Calculated properties

orthorhombic ZrSi2 (Cmcm, #63), H hopping between interstitial positions by RPBE on rescaled r2SCAN geometries (remark: not checked against measurements) → classical (010) in-plane migration barrier (no ZPE) 0.29 eV, E_m in the (010) plane (incl. r2SCAN ZPE) 0.24 eV
TiSi2 (Fddd), O migration by the interstitial mechanism, with a the shortest axis and c the longest by RPBE on rescaled r2SCAN geometries (remark: not checked against measurements; reaching this path from the most stable site may cost more) → classical (010) in-plane migration barrier (no ZPE) 0.47 eV, E_m in the (010) plane (incl. r2SCAN ZPE) 0.44 eV